Within rev-vdW-DF2, the cyclic fragment cyclo[CH(SiI₂)CHCHCHCH] adsorbed at the Si/Ti-terminated (131) facet of C54-TiSi₂, with a < b < c (remark: some starts fell apart, so it may be short-lived) is found to have a d(Si–C) in the adsorbate of 1.95 Å and a longest carbon-carbon bond length in the adsorbate of 1.56 Å.